Computed values

Al4TiO8 (space group C2/m) was studied in rev-vdW-DF2, where its calculated min. direct gap equals 2.463 eV.

PbGa2S2Se2 (space group Cccm) was studied in HSE06, where its calculated min. direct gap equals 3.102 eV.

GaNbO4 (space group P2/c) was studied in ωB97X, where its calculated min. direct gap equals 9.889 eV.

Rb2PdH6 (space group Fm-3m) was studied in sX-LDA, where its calculated min. direct gap equals 3.729 eV.

Within GW (G₀W₀@r2SCAN), CaBi2HfO6 (space group R3) (-3.6% (0001) biaxial strain, out-of-plane dimension fixed) is found to have a calculated min. direct gap of 4.421 eV.

Sr2CdSb2 (space group Cmc21) (under uniaxial strain of -0.5% in the [001] direction) was studied in HSE06, where its calculated min. direct gap equals 1.277 eV, its total energy per atom referenced to zero strain equals 0.068 meV atom⁻¹ and its uniaxial tensile stress (negative in compression) equals -0.126 GPa.

Within HSE06, Sr2GeO4 (space group P21/m) is found to have a calculated min. direct gap of 5.349 eV and an energy per atom referenced to the P21/c structure of 62.92 meV atom⁻¹.

Within HSE06, ordered MgAs0.5P3.5 (space group P1) ((001) in-plane biaxial strain of +2%) is found to have a calculated min. direct gap of 1.286 eV, a total energy per atom referenced to zero strain of 5.682 meV atom⁻¹ and a ⟨σ∥⟩ (tension positive) of 2.205 GPa.

Within HSE06+D3(BJ), ordered In0.5Ga0.5BiS (space group Cm) (shear strain of +1.12% between the [001] and [010] directions) is found to have a calculated min. direct gap of 0.758 eV, a total energy per atom referenced to zero strain of 0.227 meV atom⁻¹ and a shear component of the stress tensor of 0.250 GPa.

SrZn2O3 (space group Immm) ((001) in-plane biaxial strain of -3%) was studied in HSE06, where its calculated min. direct gap equals 3.694 eV.

Within GW (G₀W₀@PBE), PtTeBr2 (space group P21/m) (fixed PtTeCl2 cell) is found to have a calculated min. direct gap of 1.904 eV.

Within PBE0-1/3, SO2 (space group Aea2) (at 1 GPa) is found to have a calculated min. direct gap of 6.644 eV.

CsH2I (space group Pmmn) was studied in WC, where its calculated min. direct gap equals 4.361 eV.

Cd2AsBr (space group I-42d) was studied in HSE06, where its calculated min. direct gap equals 1.434 eV.

BeCdSeTe (space group Pmm2) ((100) in-plane biaxial strain of +0.5%) was studied in HISS, where its calculated min. direct gap equals 2.124 eV, its total energy per atom referenced to zero strain equals 0.480 meV atom⁻¹ and its ⟨σ∥⟩ (tension positive) equals 0.600 GPa.

CsPSSe2 (space group Immm) was studied in r2SCAN+SOC, where its calculated min. direct gap equals 1.634 eV.

OsRuFe2P8 (space group C2/m) (under uniaxial strain of +2% in the [001] direction) was studied in r²SCAN, where its calculated min. direct gap equals 0.684 eV.

Within HSE06, TiSi2C3 (space group P63mc) (+1% uniaxial strain along [0001]) is found to have a calculated min. direct gap of 2.276 eV.

MgNb2S6 (space group C2/m) (on the lattice of MgV2S6) was studied in r²SCAN, where its calculated min. direct gap equals 1.653 eV.

NaTlBa2Br6 (space group R3) was studied in r2SCAN-L, where its calculated min. direct gap equals 4.330 eV.

Cu2ZnSnS4 (space group I-4) (+2.4% (001) biaxial strain, out-of-plane dimension fixed) was studied in PBEsol+D3(BJ) (remark: doubtful: the gap is so narrow that the bands may be crossed or inverted), where its calculated min. direct gap equals 0.116 eV.

ordered Cd0.75Zn0.25Se (space group R3m) (at 3 GPa) was studied in r2SCAN+D3(BJ), where its calculated min. direct gap equals 1.176 eV.

Within GW (G₀W₀@r2SCAN), Ba3CdTa2O9 (space group P-3m1) is found to have a calculated min. direct gap of 5.489 eV.

Within GW (G₀W₀@r2SCAN), SrYScTe4 (space group P2/m) is found to have a calculated min. direct gap of 1.699 eV.

NaLi2Nb3O6 (space group Cm) was studied in LDA, where its calculated min. direct gap equals 1.663 eV.

Within HSE06, AlB4N5 (space group I-4m2) (+2% uniaxial strain along [110]) is found to have a calculated min. direct gap of 4.985 eV.

Sb2S3 (space group P21/m) (on the lattice of Sb2Se3) was studied in HISS, where its calculated min. direct gap equals 1.605 eV. Experimentally, unstrained Sb2S3 (Pnma) has a smallest direct gap of 1.72 eV (single crystal, optical absorption).

ordered Rb0.5Na0.5NbO3 (space group Pm) (fixed KNaNb2O6 cell) was studied in HSE06, where its calculated min. direct gap equals 3.737 eV.

ordered Cd0.25Zn0.75Se0.25Te0.75 (space group R3m) (at 2 GPa) was studied in SCAN+rVV10, where its calculated min. direct gap equals 1.369 eV.

Within PBE0, AcBr2I (space group Cmcm) (uniaxial strain ∥ [010]: +3%, transverse dimensions constant) is found to have a calculated min. direct gap of 4.660 eV.

Within HSE06, orthorhombic LaLuO3 (uniaxial strain ∥ [100]: +2%, transverse dimensions constant) is found to have a calculated min. direct gap of 6.248 eV. Experimentally, unstrained LaLuO3 (perovskite, Pnma) has an optical gap of 5.6 eV.

Na2ScInI6 (space group R3) was studied in B3PW91, where its calculated min. direct gap equals 3.126 eV.